orthorhombic Pb3SnSeTe2S (Fmm2, No. 42) / PBEsol / formation energy -0.4 eV/atom
Th3P4-type La3S4 / PBEsol / formation energy -2.3 eV/atom [experiment: formation enthalpy -401 kcal/mol (298 K)]